| Crystal | Case | Method | Strain energy [meV atom⁻¹] | Axial stress under uniaxial loading (tensile positive) [GPa] |
|---|---|---|---|---|
| pyrite-type magnesium peroxide | +1.5% [001] uniaxial strain | WC | 1.373 | 3.042 |